Calculated properties

[r²SCAN] Zr3Pt12Al (P4/mmm): unscreened plasma energy of free electrons = 2.59 eV, least unscreened plasma energy over polarisations = 2.40 eV, lowest plasmon = 13.05 eV, sunlight absorbed by an opaque piece = 43 %, daylight through a 10 nm film = 13 %, width of hyperbolic range = 0.00 eV
[r²SCAN] Ca4RhPd2 (R-3m): unscreened plasma energy of free electrons = 2.73 eV, least unscreened plasma energy over polarisations = 2.62 eV, lowest plasmon = 9.77 eV, plasmonic quality −ε1/ε2 at 633 nm = 0.71, sunlight absorbed by an opaque piece = 37 %, daylight through a 10 nm film = 38 %
[r²SCAN] ZrOsP (Pnma): unscreened plasma energy of free electrons = 3.00 eV, least unscreened plasma energy over polarisations = 2.69 eV, lowest plasmon = 21.95 eV, sunlight absorbed by an opaque piece = 50 %, daylight through a 10 nm film = 20 %, width of hyperbolic range = 0.00 eV
[r²SCAN] Y5Au4Al (P4/mmm): unscreened plasma energy of free electrons = 4.22 eV, least unscreened plasma energy over polarisations = 3.34 eV, lowest plasmon = 12.22 eV, plasmonic quality −ε1/ε2 at 633 nm = 0.31, sunlight absorbed by an opaque piece = 41 %, daylight through a 10 nm film = 38 %
[r²SCAN] CuFe2Se4 (Fd-3m): unscreened plasma energy of free electrons = 2.49 eV, lowest plasmon = 18.99 eV, sunlight absorbed by an opaque piece = 49 %, daylight through a 10 nm film = 40 %, mean interband ε2 from 800 to 2500 nm = 27
[r²SCAN] LaMgPt2Ga (I-4m2): unscreened plasma energy of free electrons = 4.80 eV, least unscreened plasma energy over polarisations = 4.32 eV, lowest plasmon = 12.35 eV, plasmonic quality −ε1/ε2 at 633 nm = 0.57, sunlight absorbed by an opaque piece = 36 %, daylight through a 10 nm film = 44 %
[r²SCAN] MgRh7 (Fm-3m): unscreened plasma energy of free electrons = 7.42 eV, lowest plasmon = 8.41 eV, plasmonic quality −ε1/ε2 at 633 nm = 1.6, sunlight absorbed by an opaque piece = 17 %, daylight through a 10 nm film = 16 %, mean interband ε2 from 800 to 2500 nm = 77
[r²SCAN] Hf3NiAl2N (Fd-3m): unscreened plasma energy of free electrons = 1.61 eV, lowest plasmon = 17.35 eV, sunlight absorbed by an opaque piece = 46 %, daylight through a 10 nm film = 28 %, mean interband ε2 from 800 to 2500 nm = 40